1. the aqueous cleavage of the Si-O bond of Si(OH)2F-OSi(OH)3 (a cluster model of SiO2) by HF, 4 further explicit waters, etchant at 1 mol/L, associative path: PBE0-D3(BJ)/SMD//B3LYP-D4 (remark: this method missed its lab check) ΔG of the product complex vs. separated reactants (25 °C) 5.9 kJ mol⁻¹